When the (010) surface of SiC [Amm2] (9.4 Å film) is calculated with r2SCAN, the surface formation energy is 2.56 J m⁻². Experiment gives SiC (hexagonal, P63mc) a mean surface energy of 3 J/m².
We ran LDA on a 2D sheet of NbMo2S5Se [Cm, monoclinic] (2-layer slab) (remark: doubtful) and found that its WF is 6.01 eV.
When Lu_Nb in NbTe4 [C2/c, monoclinic] (1 in every 8 substituted) is calculated with PBEsol, the calculated HOMO-LUMO gap is 0.000 eV.
We ran PBEsol on Ta_Ti in TiNb6Ga [Amm2, orthorhombic] (1 in every 4 substituted) and found that its density of electronic states g(E) within roughly 0.4 eV on either side of the Fermi level is 0.992 states/eV per atom.